BaRh2 (I41/amd, no. 141); PBEsol; calculated electronic band gap 0.00 eV; vs measured: BaRh2 (C15, Fd-3m): band gap = 0 eV (a metal, no gap)
Ru2GaGe (Fm-3m, no. 225); r²SCAN; calculated electronic band gap 0.00 eV